{"formula": "Y2ScGaN4 (yttrium scandium gallium nitride)", "sg": "R3m, rhombohedral", "xc": "PBEsol", "lattice parameter a [Å]": 3.288, "c-axis length [Å]": 31.43}